{"compound": "WSe2 with Nb impurities at 10^19.8 cm⁻³, grown at 600 °C under conditions corresponding to 0.1 on a scale from anion-poor (0) to anion-rich (1)", "method": "HSE06 with PBEsol spin-orbit shift", "thermal ionisation energy of the acceptor [eV]": 0.139}
{"compound": "GaAs with Mg impurities at 10^18.3 cm⁻³, grown at 800 °C under conditions corresponding to 0.94 on a scale from anion-poor (0) to anion-rich (1)", "method": "HSE (33% exact exchange) defect calculations", "thermal ionisation energy of the acceptor [eV]": 0.0209}
{"compound": "GaSb with Zn impurities at 10^19.6 cm⁻³, grown at 600 °C under conditions corresponding to 0.5 on a scale from anion-poor (0) to anion-rich (1)", "method": "HSE (33% exact exchange) with PBEsol spin-orbit shift", "thermal ionisation energy of the acceptor [eV]": 0.0106}
{"compound": "CuGaS2:Zn (N_Zn = 10^20 cm⁻³, T_growth = 950 °C, anion share = 1, Cu share = 1)", "method": "VASP (PBEsol)", "thermal ionisation energy of the acceptor [eV]": 0.0851, "supersaturation Δμ [eV]": -0.345}
{"compound": "GeO2 with Ga impurities at 10^18 cm⁻³, grown at 700 °C under conditions corresponding to 0.9 on a scale from anion-poor (0) to anion-rich (1)", "method": "VASP (PBEsol with hybrid band edges)", "thermal ionisation energy of the acceptor [eV]": 0.178}
{"compound": "ZnO grown in a hydrogen ambient (10^−1 bar, 800 °C, anion share 1) with Li at a doping level of 10^15 cm⁻³ and given a post-growth anneal at 750 °C", "method": "VASP (PBEsol)", "remark": "hydrogen from H2 or its compound with the anion, whichever gives it the lower chemical potential", "thermal ionisation energy of the acceptor [eV]": 0.234}
{"compound": "GaP with a GaAs content of 20% and zinc doping of 10^19.3 cm⁻³, for a growth temperature of 1000 °C and an anion share of 0.48", "method": "HSE (33% exact exchange) with charged-cell correction", "thermal ionisation energy of the acceptor [eV]": 0.0427}
{"compound": "WS2 with Nb impurities at 10^20.6 cm⁻³, grown at 1100 °C under conditions corresponding to 0.8 on a scale from anion-poor (0) to anion-rich (1)", "method": "HSE06 with PBEsol spin-orbit shift", "thermal ionisation energy of the acceptor [eV]": 0.177}
{"compound": "CuI, doped with 10^17 cm⁻³ Na, grown at 350 °C with anion share 0.7", "method": "HSE (33% exact exchange) with PBEsol spin-orbit shift", "thermal ionisation energy of the acceptor [eV]": 0.150}
{"compound": "cubic GaN crystal with 10^15.2 magnesium atoms per cubic centimeter, grown at 850 °C and anion share 1 in a hydrogen ambient of 10^−2 bar and subsequently heat-treated at 800 °C", "method": "HSE (33% exact exchange)", "remark": "hydrogen from H2 or its compound with the anion, whichever gives it the lower chemical potential", "thermal ionisation energy of the acceptor [eV]": 0.351}
{"compound": "Ga2O3 grown in a hydrogen ambient (10^0 bar, 750 °C, anion share 1) with Mg at a doping level of 10^16 cm⁻³ and given a post-growth anneal at 750 °C", "method": "Our DFT code (r²SCAN)", "remark": "hydrogen from H2 or its compound with the anion, whichever gives it the lower chemical potential", "thermal ionisation energy of the acceptor [eV]": 0.385}
{"compound": "Cu2O, doped with 10^19.9 cm⁻³ Na, grown at 875 °C with anion share 1 and 10^−2 bar of hydrogen, annealed at 600 °C", "method": "Our DFT code (r²SCAN)", "remark": "hydrogen from H2 or its compound with the anion, whichever gives it the lower chemical potential", "thermal ionisation energy of the acceptor [eV]": 0.145, "log10 of the number of compensating elementary charges per cm³": 16.07}
{"compound": "AlN doped to 10^18 atoms/cm³ with magnesium and to 10^20 atoms/cm³ with indium (grown at 1400 °C, anion share 1)", "method": "VASP (PBEsol with hybrid band edges)", "thermal ionisation energy of the acceptor [eV]": 1.22}
{"compound": "1275 °C-annealed AlN with a GaN content of 2% and magnesium doping of 10^15 cm⁻³ (growth conditions: 1275 °C, anion share 1, 10^0 bar hydrogen)", "method": "VASP (PBEsol with hybrid band edges)", "remark": "hydrogen from H2 or its compound with the anion, whichever gives it the lower chemical potential", "thermal ionisation energy of the acceptor [eV]": 1.20}
{"compound": "GaP, doped with 10^17.5 cm⁻³ Be, grown at 1000 °C with anion share 0.7 and 10^−2 bar of hydrogen", "method": "HSE (33% exact exchange) with charged-cell correction", "thermal ionisation energy of the acceptor [eV]": 0.0392}
{"compound": "CuGaSe2, doped with 10^18.5 cm⁻³ Li and 10^20.7 cm⁻³ Ag, grown at 350 °C with anion share 1 and copper share 0.6 and 10^−2 bar of hydrogen, annealed at 350 °C", "method": "Our DFT code (r²SCAN)", "thermal ionisation energy of the acceptor [eV]": 0.0408}